L10 CuNi (110) surface, t_film = 8.7 Å by GGA-PBEsol -> average nearest-neighbour interatomic distance 2.437 Å, film thickness t from the outermost nuclear positions 6.967 Å, shortest interatomic distance d_min 2.410 Å
YAgMg (P31m), neutral Y monovacancy, 27-atom supercell, referenced to the pure elements by r²SCAN -> defect formation energy 0.6 eV
TaTiB2 (R-3m) by SevenNet-l3i5 (machine-learned potential) -> volume 12 Å^3/atom
δ-MoN (P6_3mc), neutral Mo monovacancy (site 1 of 2), 32-atom host supercell by GGA-PBEsol -> near-Fermi-level density of states (DOS, window half-width ≈ 0.4 eV) 0.429 states/eV per atom
Ni4TiGeO8 (F-43m), substitutional N impurity at the O site (next to 1 Ge), doped with 3.12% nitrogen by r2SCAN+rVV10 (remark: not the ground state) -> cell spin magnetic moment 31 Bohr magnetons, highest spin moment of any atom 1.626 Bohr magnetons
CdCr2S4 (I41/amd), Ga substituting for Cd, 1 in 4 by DFT-LDA (remark: doubtful: the moment doesn't fit the electron count, so bands are partly filled on this k-mesh) -> computed electronic gap between occupied and empty levels 0.000 eV
α-MoSi2 (001) surface, t_film = 15.7 Å by PET-OMat-S (machine-learned potential) -> surface energy σ 2.1 J/m2
ordered AlP0.5As0.5 (R3m), substitutional S impurity at the As site, biaxial ε∥ = +1.5% in (0001) ({111} in cubic indices), 1/7 substitution by PBE+D3 -> computed widest DOS gap near the Fermi level EF 1.538 eV, computed electronic gap between occupied and empty levels 0.000 eV
PbBr2 (Cmce), 2D sheet, layer count 2 by r2SCAN+rVV10 -> valence band maximum below the vacuum level 7.2 eV
Ba2CuO3 (001) surface (Immm), t_film = 19.4 Å by PBEsol+U (remark: doubtful: it includes the strain energy of another functional's geometry) -> surface energy σ 0.4 J/m2
romarchite (SnO), 2D sheet, layer count 3 by DFT-LDA -> valence band maximum below the vacuum level 4.6 eV [lab value: SnO (P4/nmm): ionisation energy 4.65 eV (film, p-type, measured in air, photoelectron spectroscopy in air)]
CuSb4AlTe8 (C2/m), 2D sheet, 1-layer slab by SevenNet-0 (machine-learned potential) (remark: doubtful: it includes the strain energy of another functional's geometry) -> E_form -0.2 eV per atom